Calculated properties

1. polar orthorhombic (Pca21) Hf0.5Zr0.5O2 with Al on 3.12% of the cation sites and F on 1.56% of the anion sites, stress-free, one quasi-random Zr16Hf15AlO63F cell, uniform polarization reversal through the tetragonal structure: HSE06 on r²SCAN+rVV10 geometries calculated bandgap energy (at the transition state) 5.90 eV
2. antipolar orthorhombic (Pbca) ZrO2 with Ti on 6.25% of the cation sites, clamped to the polar phase's (111) plane at -2% biaxial strain, in its own lowest orientation, one quasi-random Zr30Ti2O64 cell: HSE06 on r²SCAN+rVV10 geometries (remark: not checked against measurements) calculated bandgap energy (counting any defect levels) 4.73 eV
3. anatase TiO2 with 2 Al for Ti and 1 O vacancy in 16 formula units, lowest arrangement found, stress-free, space group P2/m: DD-PBE0 on r²SCAN+rVV10 geometries (remark: not checked against measurements; its symmetry isn't settled) calculated bandgap energy 3.90 eV
4. Ba-doped polar orthorhombic Hf₀.₅Zr₀.₅O₂ (Pca2₁) with Ba on 3.12% of cation sites and charge-compensating vacancies on 1.56% of O sites, (111) film, +3% epitaxial strain, one Zr₁₆Hf₁₅BaO₆₃ SQS supercell: HSE06 on r²SCAN+rVV10 geometries (remark: not checked against measurements) calculated bandgap energy (counting any defect levels) 5.34 eV
5. antipolar Pbca phase of ZrO₂ with In and Nb substituted on 3.12% and 3.12% of the cation sites, respectively, fully relaxed Zr₃₀InNbO₆₄ supercell, one special quasi-random structure: HSE06 on r²SCAN+rVV10 geometries (remark: not checked against measurements) calculated bandgap energy (counting any defect levels) 4.73 eV
6. Sr₅Ti₄O₁₃ member of the Ruddlesden-Popper homologous series, (001) film clamped to the lattice of SrVO3, space group Ccce: HSE06 on r²SCAN+rVV10 geometries (remark: not checked against measurements) calculated bandgap energy 3.55 eV
7. Gd/Ta co-doped tetragonal ZrO₂ (P42/nmc) with 12.5% Gd and 12.5% Ta on the cation sites, fully relaxed Zr₂₄Gd₄Ta₄O₆₄ supercell, one special quasi-random structure: r²SCAN+rVV10 (remark: not checked against measurements; 4f levels left out) calculated bandgap energy (counting any defect levels) 4.27 eV
8. perovskite CaTiO₃ with 5 Ti replaced by Zr in a supercell of 8 formula units, P1, one SQS, σij = 0: HSE06 on r²SCAN+rVV10 geometries (remark: not checked against measurements) calculated bandgap energy 4.62 eV
9. polar orthorhombic (Pca21) ZrO2 with Sr on 3.12% of the cation sites and compensating vacancies on 1.56% of the O sites, (001) film at -3% biaxial strain, one quasi-random Zr31SrO63 cell, uniform polarization reversal through the tetragonal structure: HSE06 on r²SCAN+rVV10 geometries calculated bandgap energy (at the transition state) 5.24 eV
10. monoclinic (P21/c) ZrO2 with Y on 12.5% of the cation sites and compensating vacancies on 3.12% of the O sites, with the dopants filling adjacent cation planes in turn, normal to the polar phase's a axis, Zr₂₈Y₄O₆₂ supercell, cell shape and volume relaxed to zero stress: HSE06 on r²SCAN+rVV10 geometries (remark: not checked against measurements) calculated bandgap energy (counting any defect levels) 5.17 eV
11. Sc-substituted AlN in the layered hexagonal phase, kept flat, with Sc at 27.1% cation-site occupancy, epitaxial constraint: wurtzite-phase (0001), biaxial strain -1%, single quasirandom configuration, Al₃₅Sc₁₃N₄₈: HSE06 on r²SCAN+rVV10 geometries (remark: this method missed its lab check) calculated bandgap energy (counting any defect levels) 2.77 eV
12. Cd-doped polar orthorhombic HfO₂ (Pca2₁) with Cd on 9.38% of cation sites and charge-compensating vacancies on 4.69% of O sites, stress-free, one Hf₂₉Cd₃O₆₁ SQS, most favourable unconstrained ferroelectric reversal path identified in a cell of 32 f.u.: HSE06 on r²SCAN+rVV10 geometries (remark: the saddle is unconfirmed) calculated bandgap energy (at the transition state) 4.73 eV